First-principles data

According to r2SCAN, the (010) surface of NiAuSn4 in P21/c (12.7 Å film) has a surface energy per unit area of 0.5 J/m^2. According to r2SCAN, the GaN$_6$Sc$_5$ (0 1 0) surface in No. 12 (d$_{slab}$ = 14.1 Å) has a surface energy per unit area of 2.8 J/m^2. According to HSE06, the Ag$_6$Au$_2$Sb (0 1 0) surface in No. 71 (d$_{slab}$ = 17.4 Å) (remark: doubtful: it includes the strain energy of another functional's geometry) has a surface energy per unit area of 0.8 J/m^2. At the PBEsol level, the O$_3$PbZr (0 1 0) surface in No. 14 (d$_{slab}$ = 11.1 Å) shows a surface energy per unit area of 0.8 J/m^2. According to optPBE-vdW, the (0001) surface of Co in P6/mmm (11.2 Å film) has a surface energy per unit area of 2.8 J/m^2. When Co (phase not stated) is measured, the mean surface energy is 2.282 J/m² (high temperature, printed temperature unit doubtful). According to r2SCAN, the AgCuSr (11$\bar{2}$0) surface in No. 187 (d$_{slab}$ = 6.7 Å) has a surface energy per unit area of 0.8 J/m^2. At the r2SCAN level, the AsGaIn$_2$P$_2$ (0 1 0) surface in No. 8 (d$_{slab}$ = 8.2 Å) shows a surface energy per unit area of 0.7 J/m^2. At the r2SCAN level, the BrF$_2$Rb (11$\bar{2}$0) surface in No. 166 (d$_{slab}$ = 4.6 Å) shows a surface energy per unit area of 0.1 J/m^2. According to r2SCAN+SOC, the C$_2$CsN$_5$ (0 0 1) surface in No. 15 (d$_{slab}$ = 15.0 Å) (remark: doubtful: it includes the strain energy of another functional's geometry) has a surface energy per unit area of 0.1 J/m^2. According to r2SCAN, the Pd$_2$RhV$_2$ (1 0 1) surface in No. 139 (d$_{slab}$ = 8.0 Å) (remark: doubtful) has a surface energy per unit area of 2.3 J/m^2. According to r2SCAN, the N$_2$Ti$_3$Zr (0 1 0) surface in No. 38 (d$_{slab}$ = 13.9 Å) has a surface energy per unit area of 2.3 J/m^2. According to optB88-vdW, the In$_5$La$_4$Y (1 1 0) surface in No. 123 (d$_{slab}$ = 5.4 Å) (remark: doubtful: it includes the strain energy of another functional's geometry) has a surface energy per unit area of 0.9 J/m^2. At the r2SCAN level, the CeIr$_2$Sn$_2$ (1 0 0) surface in No. 129 (d$_{slab}$ = 4.4 Å) (remark: doubtful: it includes the strain energy of another functional's geometry) shows a surface energy per unit area of 0.9 J/m^2. At the LAK level, the (100) surface of KBH4 in P42/nmc (11.6 Å film) (remark: doubtful: it includes the strain energy of another functional's geometry) shows a surface energy per unit area of 0.3 J/m^2. According to PBEsol, the AgFe$_2$Pd$_8$ (1 0 0) surface in No. 12 (d$_{slab}$ = 13.2 Å) has a surface energy per unit area of 2.1 J/m^2. According to PBEsol, the Al$_2$In$_3$N$_3$P$_2$ (0 1 0) surface in No. 8 (d$_{slab}$ = 7.2 Å) has a surface energy per unit area of 0.9 J/m^2. According to vdW-DF2, the CuPt$_3$ (1 1 0) surface in No. 123 (d$_{slab}$ = 5.8 Å) (remark: doubtful: it includes the strain energy of another functional's geometry) has a surface energy per unit area of 1.2 J/m^2. At the WC level, the Au$_5$Cu (10$\bar{1}$0) surface in No. 189 (d$_{slab}$ = 4.2 Å) (remark: doubtful: it includes the strain energy of another functional's geometry) shows a surface energy per unit area of 1.3 J/m^2. According to EAM (force field), the (010) surface of Pt2Cu13 in P-1 (10.7 Å film) has a surface energy per unit area of 2.5 J/m^2. According to HSE06, the PdZn$_5$ (0 1 0) surface in No. 38 (d$_{slab}$ = 7.0 Å) (remark: doubtful: it includes the strain energy of another functional's geometry) has a surface energy per unit area of 1.0 J/m^2. According to PBEsol, the Al$_3$Ge$_2$NiY$_3$ (10$\bar{1}$0) surface in No. 189 (d$_{slab}$ = 17.9 Å) has a surface energy per unit area of 1.3 J/m^2. According to HSEsol, the CuGaMn (11$\bar{2}$0) surface in No. 187 (d$_{slab}$ = 6.1 Å) (remark: doubtful: it includes the strain energy of another functional's geometry) has a surface energy per unit area of 1.4 J/m^2. At the HSE06 level, the Ta$_5$TiW$_6$ (0 0 1) surface in No. 71 (d$_{slab}$ = 13.6 Å) (remark: doubtful: it includes the strain energy of another functional's geometry) shows a surface energy per unit area of 3.1 J/m^2. According to optB88-vdW, the AuNb$_3$ (1 1 0) surface in No. 123 (d$_{slab}$ = 11.9 Å) (remark: doubtful: it includes the strain energy of another functional's geometry) has a surface energy per unit area of 2.1 J/m^2. At the HSE06 level, the HgMnSe$_2$ (11$\bar{2}$0) surface in No. 166 (d$_{slab}$ = 8.4 Å) (remark: doubtful: it includes the strain energy of another functional's geometry) shows a surface energy per unit area of 0.4 J/m^2. According to r2SCAN, the La$_2$Ni$_4$P$_3$ (1 0 0) surface in No. 119 (d$_{slab}$ = 3.9 Å) has a surface energy per unit area of 1.5 J/m^2. At the mBEEF level, the CrMo$_2$N$_4$V (11$\bar{2}$0) surface in No. 187 (d$_{slab}$ = 5.5 Å) (remark: doubtful: it includes the strain energy of another functional's geometry) shows a surface energy per unit area of 2.4 J/m^2. According to PBEsol, the Ga$_3$In$_2$NiY$_3$ (10$\bar{1}$0) surface in No. 189 (d$_{slab}$ = 6.1 Å) has a surface energy per unit area of 1.1 J/m^2. According to PET-MAD-S 1.6 (machine-learned potential), the antiferroelectric CNNa (0 0 1) surface (d$_{slab}$ = 9.7 Å) has a surface energy per unit area of 0.5 J/m^2. At the PET-MAD-S 1.6 (machine-learned potential) level, the La$_5$Mg$_6$Sr (0 0 1) surface in No. 71 (d$_{slab}$ = 8.4 Å) shows a surface energy per unit area of 0.8 J/m^2. At the r2SCAN+SOC level, the Ag$_2$Mg$_6$Pt (10$\bar{1}$1) surface in No. 164 (d$_{slab}$ = 3.7 Å) (remark: doubtful: it includes the strain energy of another functional's geometry) shows a surface energy per unit area of 0.9 J/m^2. According to MACE-MPA-0 (machine-learned potential), the Al$_2$CoHf (0 0 1) surface in No. 63 (d$_{slab}$ = 9.9 Å) has a surface energy per unit area of 2.1 J/m^2.